NiCo2Fe3 in #164 by PW91 -> density of states N(E) averaged over approximately E_F ± 0.4 eV 0.964 states/eV per atom, spin polarization near the Fermi level -71.03 %, largest single-site spin moment (m_max) 2.849 μB
tetragonal WSi2 in #139, point defect Ge(Si), 1 in 18 by optB88-vdW -> density of states N(E) averaged over approximately E_F ± 0.4 eV 0.130 states/eV per atom
ordered Si2.5Ge0.5C2 in #8, point defect H(i)^0, 30-atom cell by DFT (r2SCAN) -> density of states N(E) averaged over approximately E_F ± 0.4 eV 0.048 states/eV per atom
NbSi3C4 in #156, point defect Ga(Si) (site 2 of 3), 1 in 12 by DFT-PBEsol (remark: doubtful: the average over energy may be far from the value at the Fermi level itself, and can even change the other way) -> density of states N(E) averaged over approximately E_F ± 0.4 eV 0.240 states/eV per atom
Al3Cu4Ag3 in #156 by DFT (r2SCAN) -> density of states N(E) averaged over approximately E_F ± 0.4 eV 0.226 states/eV per atom
TiPtSe4 in P-3m1, neutral Se vacancy (next to 3 Pt), 24-atom cell by rVV10 -> density of states N(E) averaged over approximately E_F ± 0.4 eV 0.386 states/eV per atom
beta-TiCl3 in #193, point defect Zr(Ti), 16.7% Zr by rev-vdW-DF2 -> density of states N(E) averaged over approximately E_F ± 0.4 eV 0.483 states/eV per atom
A15 Mo3Si, point defect N(i)^0, 32-atom cell by DFT (r2SCAN) -> density of states N(E) averaged over approximately E_F ± 0.4 eV 0.459 states/eV per atom